Computed values

Y2Rh4Sn3 (Cmce), 119Sn Mössbauer spectrum; r2SCAN meta-GGA; site-averaged isomer shift δ$_{IS}$ (CaSnO$_{3}$ or SnO$_{2}$ reference): 1.53 mm/s
SrSn$_{5}$ (Immm, No. 71), 119Sn Mössbauer effect; r2SCAN meta-GGA; site-averaged isomer shift δ$_{IS}$ (CaSnO$_{3}$ or SnO$_{2}$ reference): 2.47 mm/s